Calculated properties

H2S on GaAs(100)-(2×2) whose top layer is As dimers, each capped by one H, molecularly adsorbed at 0.78 per nm² by RPBE-D3//r²SCAN+rVV10 (remark: not checked against measurements) => energy of adsorption, negative when adsorption is favorable -0.30 eV
NHNH adsorbed on the Mo(110) surface by optB88-vdW//rev-vdW-DF2 (remark: the same calculation in rev-vdW-DF2 missed its lab check) => Ead (negative = bound) -3.67 eV, energy of formation from NH3(g) and H2(g) -0.49 eV